Simulation summary

* hafnium copper silicide Hf3Cu4Si2 (P-62m): DFT (r2SCAN) ωp (E ∥ a) 2.5 eV, c-axis plasma frequency 2.5 eV
* V2P (Pnma): DFT (r2SCAN) unscreened plasma frequency 3.7 eV, Fermi-surface rms of the electron group velocity 0.32 ×10⁶ m/s, spin-summed density of states at the Fermi energy 0.64 per eV per atom, λ 0.57, electron-phonon coupling parameter for transport 0.60, phonon energy ħω where cumulative λtr(ω) reaches λtr/2 23 meV